Calculated properties

According to PET-OMat-S (machine-learned potential), orthorhombic Mn2B2Si in Cmmm (-1.6% biaxial strain in the (001) plane) (remark: doubtful: it relaxed to a cell whose proportions differ from the given one's by over 8%) has a volume of 8.7 Å^3/atom. According to PET-MAD-S 1.6 (machine-learned potential), orthorhombic TaMo2VSi4 in Pmm2 (remark: doubtful: it relaxed to a cell whose proportions differ from the given one's by over 8%) has a volume of 14.4 Å^3/atom.